DFT results

Crystal & Space group & Case & Method & Remark & Electron effective mass [electron masses] & experimental value \\
\hline
Sc$_2$In$_2$GaN$_5$ & R3m, no. 160 & - & r2SCAN meta-GGA & - & 0.41 & - \\
titanium dioxide & P6$_2$22, no. 180 & - & r2SCAN meta-GGA & - & 1.21 & TiO2 (anatase, I41/amd): electron mass 1 m_e (single crystal) \\
SnSiGe$_2$O$_8$ & C2/m, no. 12 & C2/m order with 33% unlike pairs & DFT (PBE) & - & 0.23 & - \\
KNaNiF$_4$ & Fmm2, no. 42 & - & DFT (PBE) & doubtful & 8.57 & - \\
PbHgZn2Te4 & Cm & - & DFT (PBEsol) & - & 0.37 & - \\
K$_2$HF & P4/mmm, no. 123 & - & r2SCAN meta-GGA & doubtful & 0.75 & - \\
W$_2$Mo$_2$SSe$_7$ & Cm, no. 8 & +0.75% biaxial strain in the (100) plane & GFN1-xTB (tight binding) & - & 1.04 & - \\
Sn$_3$SiO$_8$ & R$\bar{3}$, no. 148 & +1% biaxial strain in the (0001) plane & DFT (PBE) & - & 0.17 & - \\
SnSi$_3$O$_8$ & C2/m, no. 12 & - & DFT (PBE) & - & 0.35 & - \\
GaAlN$_2$ & P3m1, no. 156 & - & DFT-LDA & - & 0.26 & - \\
zirconium silicate & Ima2, no. 46 & at 3 GPa & r2SCAN meta-GGA & - & 0.73 & - \\
Bi$_2$Te$_2$Se & - & two-dimensional crystal, +1.6% biaxial strain in its plane & DFT (PBE) & - & 0.09 & - \\
TaNb$_2$AsO$_{10}$ & Pm, no. 6 & at 16 GPa & r2SCAN meta-GGA & - & 0.73 & - \\
SnGe$_3$TeSe$_3$ & Pm, no. 6 & +2.4% biaxial strain in the (001) plane, other dimensions held & DFT-LDA & - & 0.22 & - \\
LaCuPCl & R3m, no. 160 & - & revPBE & - & 1.07 & - \\
ilmenite CdSnO3 & R-3 & +3% uniaxial strain along [0001] & GLLB-SC & - & 0.25 & - \\
SnSeS & P1, no. 1 & +1% biaxial strain in the (001) plane & DFT-LDA & - & 0.27 & - \\
TaYCl8 & P2 & - & PBE+D3(BJ) & doubtful & 2.54 & - \\
WMoS$_4$ & P$\bar{6}$m2, no. 187 & +3% biaxial strain in the (0001) plane, other dimensions held & GFN1-xTB (tight binding) & doubtful: it relaxed to a cell whose proportions differ from the given one's by over 8% & 0.78 & - \\
MgSnGe$_2$O$_4$ & Cm, no. 8 & - & rev-vdW-DF2 & - & 0.42 & - \\
MgCd$_2$ZnS$_4$ & Cm, no. 8 & - & TPSS & - & 0.19 & - \\
zinc-blende cadmium sulfide & - & at 1 GPa & DFT-LDA & - & 0.12 & CdS (wurtzite, zincblende) at ambient pressure: electron mass 0.21 m_e (300 K) \\
LiTaO3 & R-3c & +1.5% biaxial strain in the (0001) plane & DFT (PBEsol) & doubtful & 0.60 & - \\
TiSi$_4$C$_5$ & I$\bar{4}$m2, no. 119 & - & vdW-DF-C09 & - & 1.43 & - \\
Li$_2$TaNbO$_6$ & R3, no. 146 & - & DFT (PBEsol) & doubtful & 1.22 & - \\
alpha-sodium hydroxide & Cmcm, no. 63 & - & DFT (PBE) & - & 0.49 & - \\
nickel phosphorus trisulfide & C2/m, no. 12 & - & DFT-LDA & doubtful: the gap is so narrow that the bands may be inverted & 1.11 & - \\
ZrSn3S8 & R-3m & +0.75% biaxial strain in the (0001) plane & r2SCAN meta-GGA & - & 0.47 & - \\
Zr2S3Se & - & sheet & DFT (PBEsol) & - & 0.42 & - \\
WCrO$_6$ & Cmm2, no. 35 & - & DFT (PBE) & doubtful & 1.01 & - \\
GeCO$_4$ & F$\bar{4}$3m, no. 216 & - & MS2 & - & 0.51 & - \\
CdMg$_4$O$_5$ & I$\bar{4}$m2, no. 119 & -1.6% biaxial strain in the (001) plane & DFT (PBEsol) & - & 0.35 & - \\